Formula, Symmetry, System, Theory, Remark, Result
one Sc atom on defect-free freestanding single-layer GaSe, -, -, rev-vdW-DF2 on r2SCAN+rVV10 geometries, the same calculation in r2SCAN+rVV10 missed its lab check; may not be converged; a lower state that displaces an atom of the sheet isn't counted, "Eb at the lowest-energy site, relative to the free atom (positive = bound) 2.55 eV"
molybdenum, Im-3m, "Si_Mo-H_i pair, 108-site supercell, pair separation 1.83 Å, 2 common host neighbors, H coordinated by 3 Mo", RPBE on rescaled r2SCAN geometries, not checked against measurements, pair binding energy (positive when binding is favorable) -0.161 eV
"one In atom on free-standing monolayer h-BN with a single B vacancy, at 4% biaxial tension", -, -, r2SCAN+rVV10, this method missed its lab check, "Eb at the lowest-energy site, relative to the free atom (positive = bound) 6.46 eV; energy at the top of the pass-through barrier, relative to the atom far from the sheet -6.20 eV; relative energy of the deepest site (zero: In atom in its bulk) -3.82 eV; relative energy of the pass-through transition state (zero: In atom in its bulk) -3.56 eV; most favorable site energy, adatom on the perfect sheet as reference -6.11 eV; energy difference between the penetration transition state and an adatom on the pristine sheet, positive if the transition state is higher -5.85 eV"
one H atom on free-standing graphene with a trivacancy, -, -, HSE06-D3(BJ) on r2SCAN+rVV10 geometries, barely checked against measurements, "binding energy Eb at the lowest-energy site (with respect to the isolated atom, positive for binding) 4.99 eV; deepest-site energy referenced to half the gas-phase H2 energy, negative if favorable -2.73 eV; lowest-energy-site energy relative to adsorption on the pristine layer -4.22 eV"
"GaS monolayer, free-standing, with one top-side S point vacancy and one Zn atom", -, -, rev-vdW-DF2 on r2SCAN+rVV10 geometries, the same calculation in r2SCAN+rVV10 missed its lab check; may not be converged; a lower state that displaces an atom of the sheet isn't counted, "Eb at the lowest-energy site, relative to the free atom (positive = bound) -0.34 eV; most favorable site energy, adatom on the perfect sheet as reference 0.45 eV"
aluminum, Fm-3m, "F-N complex (off-center substitutional F at the Al site, interstitial N), 108-site cell, d(F–N) = 2.69 Å, 1 host neighbor in common, CN(F–Al) = 3, CN(N–Al) = 4", RPBE on rescaled r2SCAN geometries, "not checked against measurements; may include binding to the vacancy beside F; the interaction reaches far, so further shells and periodic images may matter", pair binding energy (positive when binding is favorable) 0.298 eV
ruthenium aluminide, Pm-3m, "substitutional Mn-Mn pair on Al sites, CsCl type, 108-site supercell, r = 5.18 Å (lattice-site distance 5.17 Å), 1 common host neighbour, ferromagnetic configuration", PBEsol on rescaled r2SCAN geometries, not checked against measurements; the lone Mn would take another site where the host is poor in Ru, pair binding energy (positive when binding is favorable) -0.018 eV
copper, Fm-3m, "substitutional Co-Co pair on Cu sites, supercell size: 108 sites", RPBE on rescaled r2SCAN geometries, the same calculation in r2SCAN missed its lab check on indium's pairs in Cu and Ag, "binding energy (most stable structure identified, positive for attraction and negative for repulsion) 0.175 eV"